DFT results

crystal  space group  system  functional  remark  E_form [eV atom⁻¹]  experiment
Fe3 Pd5  No. 65  FM state  LAK  doubtful: it includes the strain energy of another functional's geometry  -0.08  -
C10H8Br2F2Sb2Pt  P-1  -  DFT-LDA  doubtful: it includes the strain energy of another functional's geometry  0.05  -
Ge1 Ir1 Zn2  No. 194  -  vdW-DF-C09  doubtful: it includes the strain energy of another functional's geometry  -0.22  -
HfZrSi2O8  P-42m  -  GGA-PBEsol  -  -2.74  -
Ba4 I2 Pb1 Se1  No. 10  -  r2SCAN meta-GGA  -  -1.72  -
Ge2 Ni2 U1  No. 139  -  GGA-PBEsol  not the ground state  -0.38  -
Co6 Fe2 Lu3 Ni1  No. 166  -  MS-PBEl  doubtful: it includes the strain energy of another functional's geometry  -0.23  -
W2TiS2Se4  P3m1  -  DFT-LDA  doubtful: it includes the strain energy of another functional's geometry  -0.82  -
Br6 Ge1 Sr1  No. 225  -  HSE06 hybrid DFT  -  -1.04  -
CoRh4  I4/m  -  r2SCAN meta-GGA  -  0.03  -
As1 In1 P1 Sb1  No. 160  -  r2SCAN+rVV10  doubtful: the cells may differ in a second way, such as a distortion that only some of them made, so their differences needn't come from the stated change  0.09  -
Na3RhO4  I4/mmm  -  vdW-DF2  doubtful: it includes the strain energy of another functional's geometry  -1.38  -
tin(II) bromide (SnBr2)  No. 164  -  r2SCAN+rVV10  -  -0.99  SnBr2 (Pnma): formation enthalpy = -63.6 kcal/mol (single crystal, 298 K)
Cd4 S1 Se2 Te1  No. 121  -  GGA-PBEsol  -  -0.52  -
Mo1 O6 Rb1 Te1  No. 163  -  GGA-PBEsol  -  -1.67  -
Ag1 Al1 O4 Ti1  No. 82  -  MACE-MPA-0 (machine-learned potential)  -  -2.47  -
Ag1 Cu2 Se4 Sn1  No. 121  -  GGA-PBEsol  -  -0.22  -
Pb1 Pd5 Sb1  No. 123  -  DFT-LDA  -  -0.34  -
YAgSi  P63/mmc  -  PET-OMat-S (machine-learned potential)  -  -0.56  -
BiGaO2S  P4mm  -  RPA@r2SCAN  doubtful: it includes the strain energy of another functional's geometry  -1.40  -
VSi2C3  Cmc21  Cmc21 order with 56% unlike pairs  SevenNet-l3i5 (machine-learned potential)  -  -0.03  -
ordered Ta0.625Nb0.375N  No. 38  -  r2SCAN+SOC  -  -1.27  -
Ag1 Bi1 C2 Zr4  No. 187  -  r2SCAN meta-GGA  -  -0.66  -
Au2 Ni1 Sn1  No. 129  -  PET-OMat-S (machine-learned potential)  -  -0.07  -